Computed values

glassy InGaZnO₄, In atom (bonded to 5 O; 3.77 Å from the defect) at interstitial H (charge +1; as a hydroxyl; nearest metals In at 2.5 Å, Ga at 2.6 Å, Ga at 2.7 Å, Zn at 2.7 Å and In at 3.0 Å)
functional: LAK on r2SCAN geometries
remark: such values missed their lab check, which had only other elements; a learned potential made the glass
¹¹⁵In nuclear quadrupole coupling constant (C_Q): -259 MHz